First-principles data

formula  space group  case  method  remark  result
trigonal SrSn₂Te₃  No. 164  neutral Te on the Sn site, 24-atom supercell, referenced to the pure elements  MS1  doubtful: it includes the strain energy of another functional's geometry  formation energy E_f 1.81 eV
rhombohedral Al₂B₃P₄As  No. 160  -  GGA-PBEsol  -  C33 293.6 GPa; C44 54.14 GPa; Poisson's ratio from the Hill-averaged bulk and shear moduli 0.235; empirically estimated Vickers hardness 11.17 GPa; longitudinal sound velocity vl (polycrystalline) 8.302 km s⁻¹; speed of sound (shear waves, polycrystal) 4.886 km s⁻¹
tetragonal MoRh  No. 123  (110) slab, thickness t = 5.8 Å  r²SCAN  -  average nearest-neighbour interatomic distance 2.670 Å; film thickness measured between the outermost atomic centers 3.704 Å; minimum nearest-neighbour distance 2.666 Å
YMoO3  Pnma  (100) surface, 11.8 Å film  HSE  not the ground state  conduction band minimum below the vacuum level 2.50 eV